Computed values

At the r2SCAN+SOC level, a two-dimensional structure of tungsten sulfoselenide (WSeS) shows an in-plane ⟨Y$_{2D}$⟩ of 135.6 N/m.

According to r2SCAN+rVV10, a two-dimensional structure of molybdenum ditelluride (MoTe$_2$) has an in-plane ⟨Y$_{2D}$⟩ of 84.89 N/m.

At the PBE+D3(BJ) level, a two-dimensional structure of tin dioxide (SnO$_2$) shows an in-plane ⟨Y$_{2D}$⟩ of 118.2 N/m.

At the PET-MAD-S 1.6 (machine-learned potential) level, a sheet of InSe shows an in-plane ⟨Y$_{2D}$⟩ of 50.29 N/m.